Calculated properties

Task: estimate the DFT-PBEsol result for V5Ga (#65) (keeping the V5Si lattice).
Answer: wavenumber of the lowest-lying optical phonon at the Brillouin zone centre (negative if imaginary) 143.2 cm^-1

Task: estimate the rev-vdW-DF2 result for CdSnS2 (#123).
Answer: electronic DOS in a window of about ±0.4 eV centered on the Fermi energy 0.168 states/eV per atom